Calculated properties

Co2MnO3 in Imm2, transition: either
functional: HSE06 fit to orders
θCW (HSE06, fit to magnetic configurations): -886 K

ScTiOsO6 in P312, transition: Néel
functional: HSE06 fit to orders
θCW (HSE06, fit to magnetic configurations): -84 K

Cu3V2O8 in R-3m, transition: Néel
functional: HSE06 fit to orders
θCW (HSE06, fit to magnetic configurations): -28 K

MnFe3In2O9 in Cmcm, transition: either
functional: HSE06 fit to orders
θCW (HSE06, fit to magnetic configurations): -1070 K

NaTlRhMo2O3(PO4)3 in P2_1/m, transition: Néel
functional: HSE06 fit to orders
θCW (HSE06, fit to magnetic configurations): -396 K

Mn2MoO5 in I4_1/amd, transition: Néel
functional: HSE06 fit to orders
θCW (HSE06, fit to magnetic configurations): -263 K

Ni2O(SO4) in I4_1/amd, transition: Néel
functional: HSE06 fit to orders
θCW (HSE06, fit to magnetic configurations): 11 K

Fe3InO6 in P-3m1, transition: Néel
functional: HSE06 fit to orders
θCW (HSE06, fit to magnetic configurations): -1143 K